At the DFT (PBE) level, the (001) surface of rocksalt HfN (9.0-Å-thick slab) shows a computed energy gap of 0.00 eV. Experiment gives bulk HfN (Fm-3m) a band gap of 0 eV (a metal, no gap).